Computed values

Task: estimate the DFT-r2SCAN result for Nb substituting for Zn in zinc-blende ZnSe [F-43m] (1 in 16).
Answer: length of lattice vector a 5.698 Å, mean distance between the dopant and its 4 nearest neighbours 2.583 Å and change in average atomic volume 1.737 %

Task: estimate the DFT-r2SCAN result for Al on the Pt site (Al(Pt)) in Mg₄PtSi₂ [R3̄m, No. 166] (1 out of 4).
Answer: length of lattice vector a 4.419 Å, lattice parameter c 25.28 Å, mean distance between the dopant and its 2 nearest neighbours 2.396 Å and change in average atomic volume 1.118 %

Q: What does DFT-r2SCAN give for Co substituting for Ni (next to 4 Ni and 8 Pt) in HfPt4Ni3 [C2/m] (1 in 12)?
A: The length of lattice vector a is 5.518 Å, the unit-cell parameter b is 5.518 Å, the lattice parameter c is 7.948 Å, the mean distance between the dopant and its 12 nearest neighbours is 2.686 Å and the change in average atomic volume is 0.212 %.

Q: What does DFT-r2SCAN give for Mo₃Ag [Cmmm, No. 65]?
A: The length of lattice vector a is 3.187 Å, the unit-cell parameter b is 4.387 Å and the lattice parameter c is 9.152 Å.

Q: What does DFT-r2SCAN give for Y on the Mg site (Y(Mg)) in dimagnesium tricarbide [Pnnm, No. 58] (1 out of 16)?
A: The length of lattice vector a is 5.281 Å, the unit-cell parameter b is 6.438 Å, the lattice parameter c is 3.737 Å, the mean distance between the dopant and its 5 nearest neighbours is 2.421 Å and the change in average atomic volume is 1.851 %.

Task: estimate the rVV10 result for In on the Sn site (In(Sn)) (next to 6 Se) in Sn₂Pt₃S₃Se₇ [P3m1, No. 156] (1 out of 6).
Answer: length of lattice vector a 3.813 Å, lattice parameter c 26.88 Å, mean distance between the dopant and its 6 nearest neighbours 2.768 Å and change in average atomic volume -1.069 %

Task: estimate the DFT-r2SCAN result for Bi on the Ca site (Bi(Ca)) in dicalcium cuprate [Immm, No. 71] (1 out of 10).
Answer: length of lattice vector a 3.259 Å, unit-cell parameter b 3.794 Å, lattice parameter c 12.24 Å, mean distance between the dopant and its 7 nearest neighbours 2.466 Å and change in average atomic volume 1.806 %

Task: estimate the DFT-PBEsol result for Sb on the S site (Sb(S)) in UPS [P4/nmm, No. 129] (doped with 12.5% antimony).
Answer: length of lattice vector a 3.772 Å, lattice parameter c 7.746 Å, mean distance between the dopant and its 5 nearest neighbours 2.926 Å and change in average atomic volume 2.910 %

Task: estimate the DFT-r2SCAN result for WMo2Cr [F-43m].
Answer: length of lattice vector a 6.184 Å, ρ_calc 12.01 g/cc, average distance from each atom to its closest neighbor 2.678 Å and minimum distance between any two atoms 2.678 Å

Q: What does DFT-r2SCAN give for P on the N site (P(N)) in Ti₂ZnN MAX phase (1 out of 8)?
A: The length of lattice vector a is 3.050 Å, the lattice parameter c is 13.38 Å, the mean distance between the dopant and its 6 nearest neighbours is 2.260 Å and the change in average atomic volume is 3.625 %.

Q: What does DFT-r2SCAN give for Mn on the Ir site (Mn(Ir)) in Ca₄IrO₆ [R3̄c, No. 167] (1 out of 4)?
A: The length of lattice vector a is 9.280 Å, the lattice parameter c is 11.13 Å, the mean distance between the dopant and its 6 nearest neighbours is 1.925 Å and the change in average atomic volume is -0.945 %.

Task: estimate the DFT-r2SCAN result for ZrTaW₂C₄ [P2₁/m, No. 11].
Answer: length of lattice vector a 6.290 Å, unit-cell parameter b 3.136 Å, lattice parameter c 9.521 Å, ρ_calc 12.77 g/cc, average distance from each atom to its closest neighbor 2.181 Å and cell angle beta (conventional cell) 107.6 degrees

Task: estimate the DFT-r2SCAN result for Hf on the W site (Hf(W)) in hexagonal tungstia [P6/mmm, No. 191] (doped with 11.1% hafnium).
Answer: length of lattice vector a 7.436 Å, lattice parameter c 3.838 Å, mean distance between the dopant and its 6 nearest neighbours 2.037 Å and change in average atomic volume 2.879 %

Q: What does DFT-r2SCAN give for Sb on the Bi site (Sb(Bi)) in Pd₉CuBi₂ [P4/mmm, No. 123] (1 out of 4)?
A: The length of lattice vector a is 4.032 Å, the lattice parameter c is 11.83 Å, the mean distance between the dopant and its 12 nearest neighbours is 2.843 Å and the change in average atomic volume is -0.993 %.

Q: What does DFT-r2SCAN give for I on the Se site (I(Se)) (site 3 of 4) in MgZn₂SSe₂ [Cm, No. 8] (1 out of 8)?
A: The length of lattice vector a is 21.07 Å, the unit-cell parameter b is 4.069 Å, the lattice parameter c is 7.037 Å, the mean distance between the dopant and its 4 nearest neighbours is 2.852 Å and the change in average atomic volume is 4.259 %.

Task: estimate the DFT-r2SCAN result for CaMn₂NAs [Cmcm, No. 63].
Answer: length of lattice vector a 3.762 Å, unit-cell parameter b 11.66 Å and lattice parameter c 7.258 Å